Calculated properties

- Cu2SSe3SiZn [Cm, #8]: hybrid DFT (HSE06) magnetic moment per atom 0.0 μ_B/atom
- nickel germanate [Fd-3m, #227], (1 0 0)-oriented surface: r²SCAN+U ionisation energy 7.0 eV
- PdSbZr [Pnma, #62], (2 1 0)-oriented surface: DFT (r2SCAN) surface energy 1.0 J m⁻²
- LaNiAg [Cmcm]: DFT (r2SCAN) magnetic moment per atom 0.0 μ_B/atom
- orthorhombic magnesium germanium nitride: G0W0 from r²SCAN (with r²SCAN's spin-orbit coupling added) calculated minimum direct band gap (G0W0+SOC) 4.60 eV, calculated energy of the minimum direct gap above Eg in G₀W₀ with SO coupling 0.00 eV
- AuLi3Nb8O22 [P1, #1], (0 0 1)-oriented surface: DFT (r2SCAN) surface energy 0.8 J m⁻²
- CoFe9Mn3 [P1, #1], (0 1 -3)-oriented surface: DFT (r2SCAN) surface energy 2.5 J m⁻²
- Ag2GeHgS4 [Pc, #7]: hybrid DFT (HSE06) calculated smallest direct gap 1.58 eV, calculated band gap including spin-orbit coupling 1.57 eV, D_calc 5.47 g/cm3, energy relative to competing phases -15 meV/atom; vs lab value: Ag2GeHgS4 (orthorhombic): density 5.629 g/cm³ (X-ray density)
- B2H3O14SbZn8 [P1, #1], NM calculation: r²SCANh average volume per atom 12 A^3/atom
- Cs2SCl6 [Fm-3m]: r²SCAN+rVV10 enthalpy of formation -1.3 eV per atom
- Ti11Co4Ga9 [Cmmm], (110) surface: DFT (r2SCAN) surface energy 1.9 J m⁻²
- PbLa2S4 [I-42d], (100) surface: r²SCAN+rVV10 ionisation energy 5.0 eV
- Cs2In2Sb3 [P21/c, #14], N interstitial (N_i): r²SCAN+rVV10, against HSE06's band edges donor ionization energy 1.30 eV, EA − EV 0.64 eV
- AlCNSi [P3m1, #156], (11-20)-oriented surface: HSE06, as a correction to r²SCAN+rVV10 ionization energy of the lowest-energy surface (HSE06) 6.20 eV, HSE06 electron affinity 1.77 eV
- antiperovskite NPr3Sn, (2 1 0)-oriented surface: DFT (r2SCAN) vacuum work function 2.8 eV
- SrCe2Cu4Ge4 [Immm]: r²SCAN+rVV10 D_calc 7.01 g/cm3, energy relative to competing phases 24 meV/atom, atomization energy per atom 4.51 eV per atom, DOS at the Fermi level 0.50 per eV per atom
- beryllium telluride [F-43m, #216], carriers: electrons: hybrid DFT (HSE06) min[E_CB2(k) − E_CB1(k)] for k near the CBM (HSE06, up to 5 eV) 0.69 eV
- C2ReY2 [Pnma, #62]: DFT (r2SCAN) specific surface energy of the easiest face in its most favourable termination 1.48 J m⁻²
- InRhTh [P-62m, #189]: DFT (r2SCAN) enthalpy of formation -0.9 eV per atom
- InSbSe3 [Pnma], neutral Se vacancy, Se-rich: r²SCAN+rVV10 energy of formation 1.8 eV
- FPt32 [P-43m, #215], NM calculation: DFT (r2SCAN) average volume per atom 15 A^3/atom
- BCdGaO4 [Pnma, #62], (0 1 0)-oriented surface: DFT (r2SCAN) ionisation energy 5.2 eV
- Ag8Se [I4/mmm, #139]: DFT (r2SCAN) magnetic moment per atom 0.0 μ_B/atom
- AgCsTe3Zr [Cmcm, #63]: r²SCAN+rVV10 enthalpy of formation -0.9 eV per atom
- Pt2Se3 [R-3m, #166]: vdW-DF-cx D_calc 10.58 g/cm3, energy relative to competing phases 6 meV/atom, DOS at the Fermi level 0.29 per eV per atom
- GeNa2O6Te [P-31c, #163]: G0W0 from r²SCAN calculated G0W0 band gap 5.97 eV
- Ruddlesden-Popper F7K3Mn2: r²SCAN+U+rVV10 calculated smallest direct gap 3.89 eV
- AcIn2Ir2 [I4/mmm, #139]: r²SCAN+rVV10 G-modulus 24 GPa, modulus of elasticity in tension 69 GPa
- scheelite-type calcium selenate: optB86b-vdW D_calc 4.07 g/cm3, energy relative to competing phases -68 meV/atom; vs lab value: density 3.93 g/cm³ (tetragonal)
- Pt2ReSc8 [C2/m, #12]: DFT (r2SCAN) lowest antisite pair formation energy 0.19 eV
- FIn32P31 [P-43m, #215]: r²SCAN+rVV10 magnetic moment per atom 0.0 μ_B/atom
- TlSnPS4 [Pna21]: HSEsol magnetic moment per atom 0.0 μ_B/atom